With LDA, we obtain for HfZrAl4 [F-43m] a V/N of 16.8 Å^3/atom.